Calculated properties

compound & space group & system & method & remark & result \\
\hline
CsH₂N & P2₁/m & - & DFT-r2SCAN & - & cell volume per atom 17.8 A^3/atom \\
TiPdNiGa & F4̄3m & lattice fixed to that of TiPdNiAl & DFT-HSE06 & - & frequency of the lowest Γ-point optical mode (negative values denote imaginary frequencies) 84.51 1/cm \\
GaAl₃As₄ & P3m1 & lattice fixed to that of InAl₃As₄ & DFT-PBEsol & - & frequency of the lowest Γ-point optical mode (negative values denote imaginary frequencies) 53.58 1/cm \\
Pb₃GeO₄ & I4mm & - & DFT-PBEsol & doubtful: it relaxed to a cell whose proportions differ from the given one's by over 8%; without LO-TO splitting & highest Γ-point phonon frequency 495 1/cm \\
Au₂LiZn₄ & R3̄m & - & DFT-r2SCAN & - & cell volume per atom 16.0 A^3/atom \\
Hf₂TaNbSiGe & C2/c & - & PET-OMat-S (machine-learned potential) & - & aggregate shear-wave velocity V_S 2.548 km/s; θ_D^el 322.1 K \\
GdIr₂Ga₂ & I4/mmm & +2% strain along [001], no Poisson relaxation & DFT-r2SCAN & - & density of electronic states g(E) within roughly 0.2 eV on either side of the Fermi level 0.468 states/eV per atom; spin polarization near the Fermi level -10.84 %; largest single-site spin moment (m_max) 7.158 μB; E_strain 4.768 meV/atom; uniaxial stress (tension positive) 4.122 GPa \\
BaTiO3 & Amm2 & +2.25% shear strain between [100] and [001] & rigid-ion Morse (force field) & doubtful & E_strain 2.644 meV/atom; shear stress τ 2.937 GPa \\
Cd2Si & Fm-3m & - & vdW-DF2 & - & incompressibility 32 GPa \\
Al5P4As & R3m & - & DFT-r2SCAN & - & volumetric mass density 2.639 g cm⁻³; mean nearest-neighbour (NN) spacing 2.378 Å; a-axis length 3.902 Å; cell parameter along the c axis 47.79 Å; average nearest-neighbor distance at the 4-coordinate Al site 2.390 Å \\
MgInCu₃Ag & R3m & - & r2SCAN+SOC & - & density of electronic states g(E) within roughly 0.2 eV on either side of the Fermi level 0.410 states/eV per atom \\
YAgSSe & Cmm2 & - & r2SCANh & - & computed direct band gap 1.918 eV \\